First-principles data

Li10AuN3 [No. 187] by r2SCAN → m_e* (DOS) 0.31 m0, effective conduction band density of states (300 K) 4.3e+18 per cm³, energy distance from the lowest conduction band to the next 1.18 eV, hole eff. mass 1.6 m0, m_h* (DOS) 4.0 m0, effective DOS N_v (T = 300 K) 2e+20 per cm³